Calculations on Mg4SiGeO8 (P3m1) with DFT (LDA) yield a mean electron effective mass of 0.41 electron masses.

Calculations on BaSr2CaS4 (#65) with MS0 (remark: doubtful) yield a mean electron effective mass of 0.45 electron masses.